Calculated properties

Calculations on the orthorhombic Bi2TeO6 (010)/cubic MgSe (100) heterointerface with r2SCAN+rVV10 with HSE06 band edges yield a valence-band offset (Bi2TeO6 minus MgSe) of -1.46 eV and a conduction-band offset (Bi2TeO6 minus MgSe) of -1.03 eV.
With r2SCAN+rVV10 with HSE06 band edges, we obtain for the orthorhombic ScAlN2 (010) [wurtzite (10-10)]/triclinic HfZrO4 (001) [baddeleyite (001)] heterointerface a valence-band offset (ScAlN2 minus HfZrO4) of 1.85 eV and a conduction-band offset (ScAlN2 minus HfZrO4) of 0.691 eV.
With r2SCAN+rVV10, we obtain for orthorhombic Pd3S (001) on top of rhombohedral PtTe (0001) a work of separation W_sep of 1.44 J/m2, a minimum interfacial distance of 2.49 Å and a ΔΦ (Pd3S relative to PtTe) of -0.295 eV.
With r2SCAN+rVV10 with HSE06 band edges, we obtain for the monoclinic CaGa4O7 (20-1)/rhombohedral Al4C3 (0001) heterointerface a valence-band offset (CaGa4O7 minus Al4C3) of -2.70 eV and a conduction-band offset (CaGa4O7 minus Al4C3) of -0.356 eV.
Calculations on a fcc Au (100) contact to tetragonal SmSF (001) with r2SCAN+rVV10 with HSE06 band edges (remark: this method failed a lab check: a barrier's change between two metals on one substrate; 4f levels left out) yield an n-type SBH of 0.0308 eV and a p-type SBH of 2.01 eV.
Calculations on cubic TiN (100) on top of orthorhombic TlI (001) with r2SCAN+rVV10 (remark: this method failed a lab check: work of separation) yield a work of separation W_sep of 0.488 J/m2.
Calculations on P dissolved in Cu at 550 K with r²SCAN yield a grain-boundary segregation free energy ΔG_seg of -0.878 eV, a solute segregation energy at the strongest trapping site of -1.05 eV and an excess volume per solute atom of 1.30 Å^3.
With r2SCAN+rVV10 with HSE06 band edges, we obtain for the cubic Rb2S (111)/trigonal Ge2Sb2Te5 (0001) heterointerface a valence-band offset (Rb2S minus Ge2Sb2Te5) of -0.172 eV and a conduction-band offset (Rb2S minus Ge2Sb2Te5) of 2.45 eV.
Calculations on the cubic GaSb (110)/chalcopyrite CuInTe2 (110) heterointerface with r2SCAN+rVV10 with HSE06 band edges yield a valence-band offset (GaSb minus CuInTe2) of 0.360 eV and a conduction-band offset (GaSb minus CuInTe2) of 0.143 eV.
With r2SCAN+rVV10, we obtain for P63/mmc Ti(10-10) on Pnma InSbS3(001) a minimum interfacial distance of 2.35 Å and an interface dipole Δ of -0.479 eV.
Calculations on P21/c Ca3WO6(001) on I4/mcm SrS2(112) with r2SCAN+rVV10 yield a work of separation W_sep of 0.920 J/m2, a minimum interfacial distance of 2.40 Å and an interface dipole Δ of -0.0611 eV.
Calculations on ZrNBr on MoS2 with r2SCAN+rVV10 with HSE06 band edges yield a conduction-band offset (ZrNBr minus MoS2) of -0.245 eV.